formula & symmetry & case & method & remark & gallium-69 contact hyperfine constant [MHz] & ⁶⁹Ga anisotropic hyperfine parameter b (A∥ = a + 2b) [MHz] \\
\hline
wurtzite GaN & - & $\mathrm{Ta_{Ga}}$ defect, charge +1, spin 1/2, about Cs symmetry, nucleus: Ga with 4 N at 1.94 to 1.98 Å, 3.31 Å from the atom with the most spin & r2SCAN on HSE06 geometries & the isotropic part lacks core polarization; in a test radical the isotropic part was over 25% off the all-electron value & 146 & 5.61 \\
beta-Ga2O3 & C2/m & W on Ga's site, charge 0, spin 3/2, on the Ga site with 6 O at a mean 2.00 Å, about Cs symmetry, nucleus: Ga with 4 O at 1.82 to 1.86 Å, 3.4 Å from the atom with the most spin, mean of 2 alike & PBEsol on HSE06 geometries & the isotropic part lacks core polarization & 46.4 & 0.98 \\
zinc-blende GaAs & F-43m & interstitial Ti, charge +1, spin 3/2, about Td symmetry, nucleus: Ga with 4 As at 2.39 to 2.53 Å and 1 Ti at 2.63 Å, 2.63 Å from the atom with the most spin, mean of 4 alike & r2SCAN on HSE06 geometries & the isotropic part lacks core polarization; in a test radical the isotropic part was over 25% off the all-electron value & 9.74 & 5.14 \\